DFT results

InGaZnO<sub>4</sub> in the amorphous phase, Zn atom (bonded to 4 O at 1.89 to 2.12 Å), quenched, defect-free, sample ID 2 / r²SCAN with semicore states (remark: such values missed their lab check; a learned potential made the glass) / quadrupole coupling C_Q of ⁶⁷Zn 41.5 MHz